amorphous ternary oxide containing gallium and zinc in a mole ratio of 1 to 2, O atom (bonded to 2 Ga and 1 Zn; 3.91 Å from the defect) at an O vacancy (charge +2; the missing O was bonded to 3 Zn; nearest metals Zn at 2.1 Å, Zn at 2.7 Å, Zn at 2.7 Å, Ga at 3.2 Å and Zn at 3.3 Å) by r2SCAN (remark: such values missed their lab check; a learned potential made the glass; includes a lasting rearrangement of the glass) -> ¹⁷O quadrupole coupling C_Q (eQV_zz/h) 5.27 MHz, η (EFG) 0.47
F-terminated β-Ga₂O₃(010) (11.6 F/nm²), ligand transfer F* + TiBr4 → Br* + TiFBr3, which hands Br to a top Ga atom (originally bonded to 3 F and 2 O), periodic surface cell, 1.37 nm² in area by ωB97M-V//r²SCAN+rVV10 (remark: not checked against measurements; the surface is metastable, as it has a lower form) -> E(most strongly bound state found) − E(separated reactants) -2.41 eV, ΔE_rxn from the most strongly bound state found to the separated products 1.61 eV
Mg_6/C54-TiSi₂(001) (bare), prior to any reaction with the substrate by RPBE (remark: the same calculation in r2SCAN+rVV10 missed its lab check; a larger cell may hold a lower, longer shape; rests on an intact structure that is metastable against reacting with the surface; the thin slab distorts; the surface is metastable, as it has a lower form) -> energy of the non-flat (heaped or upright) geometry referenced to the flat-lying geometry 0.63 eV
monoclinic ZrO₂, Ti–La defect pair (Ti_Zr–La_Zr), charge -2, spin 1/2, about C1 symmetry, nucleus: O with 1 Ti at 1.92 Å, 1 Zr at 2.05 Å and 1 La at 2.27 Å, 1.92 Å from the atom with the most spin by HSE06 -> ¹⁷O A_iso 4.41 MHz, anisotropic ¹⁷O hyperfine coupling constant b (A∥ = a + 2b) -2.52 MHz, CQ(¹⁷O) 2.12 MHz, quadrupole asymmetry parameter 0.36, spin-up minus spin-down electron count in the atom's Voronoi cell 0.011 electrons, local s-channel spin population (PAW-sphere projection) -0.001 electrons
Mo(110), with half a layer of O in threefold hollows (2×1), band of the rock of CH3 bonded to N (the highest in wavenumber of 4 such; one mode per cell) at the reacting site after the step SiMe3(NMe2) → SiMe3* + NMe2*, 1.1 nm² cell by r²SCAN+rVV10 (remark: such values missed their lab check in r2SCAN+rVV10; the product may have lower forms) -> harmonic vibrational frequency 1209 cm-1, harmonic frequency with H replaced by D 1073 cm-1
bare (110)-oriented rutile GeO₂ surface, etch step CHF3(g) → CHF2 (on 1 O) + F (on 1 Ge) (CHF3 breaking its C-F bond), simulation box with 1.07 nm² in-plane area by RPBE//r²SCAN+rVV10 (remark: not checked against measurements; a lower path may exist; sensitive to the slab's thickness) -> activation barrier relative to the adsorbed reactants 1.36 eV, saddle-point energy relative to the separated-reactant asymptote 1.54 eV, reverse barrier height 2.08 eV, Ea,overall (largest value of later-state energy minus earlier-state energy) 1.54 eV
titanium aluminum carbide (Ti₂AlC) (P6₃/mmc), migration of the N interstitial, along the fastest diffusion direction, in the (001) plane by r²SCAN + harmonic transition-state theory (remark: not checked against measurements; most of the impurity would be trapped at vacancies, so a measured diffusivity would be lower; reaching this path from the most stable site may cost more) -> log₁₀[D(100 °C)/(m² s⁻¹)] -24.7, log₁₀[D(400 °C)/(m² s⁻¹)] -16.2, log₁₀[D(800 °C)/(m² s⁻¹)] -12.2, activation energy for diffusion from the Arrhenius slope at 400 °C 1.42 eV, log10 of the diffusion pre-exponential factor D0 (m²/s) at 400 °C -5.5
Si on C's site near the interface of nitrided SiO2 on the polar faces of 4H-SiC, 0.7 Å into the 4H-SiC from interface 1, the Si face, (0001), of 4H-SiC against nitrided SiO2, at a site bonded to 4 Si, Fermi level at the VBM of 4H-SiC, against Si and graphite by HSE06 (remark: one site in one model; includes a wider rearrangement of the stack; its rebonding leaves an atom further out short of a bond; not checked against measurements) -> E_form(q = +3) 2.38 eV
vanadium nitride (V₂N) (P3̄1m), migration of the Mg interstitial by optB86b-vdW on r²SCAN geometries (remark: not checked against measurements) -> activation energy for migration in three dimensions 0.95 eV, solution energy at the highest saddle point, relative to bulk Mg 7.41 eV, ΔE (true interstitial − most stable form, on a host atom's site) 0.21 eV, migration barrier for purely interstitial diffusion, without occupying a host lattice site 0.74 eV
surface step Al(CH₃)₃* + CuI* → Al(CH₃)₃I* + Cu* on the Al/Cu-terminated (001) surface of η2-CuAl, indexed with b < c < a by harmonic transition-state theory on rev-vdW-DF2 (remark: this method missed its lab check on barriers; further bonds break past the saddle) -> log10 of the site-normalized forward rate constant in s⁻¹ at unit coverages, 200 °C -0.6, log10 of the site-normalized forward rate constant in s⁻¹ at unit coverages, 300 °C 1.5, log10 of the site-normalized forward rate constant in s⁻¹ at unit coverages, 400 °C 2.9, common logarithm of the rate constant of the back reaction in s⁻¹ per site, at 300 °C and unit coverages 7.6
wurtzite ZnO, Mn on the Zn site, charge 0, spin 5/2, about C3v symmetry, nucleus: Mn with 4 O at 2.03 to 2.04 Å, part of the defect and with the most spin by HSE06 (remark: transition-metal guests' couplings missed their lab check; the orbital term is left out, and may be large) -> lowest-magnitude ⁵⁵Mn principal HFCC Aii -138 MHz, ⁵⁵Mn principal hyperfine coupling constant of intermediate magnitude -138 MHz, A(⁵⁵Mn) principal value of largest magnitude -138 MHz, core contribution to the isotropic hyperfine coupling A_iso(⁵⁵Mn) -232 MHz
MgO (Fm-3m), interstitial Ar, in the lowest form on its migration path by r2SCAN (remark: a rival form or path lies close; not checked against measurements) -> relaxation volume ΔV_rel of the 0 charge state 34.5 Å³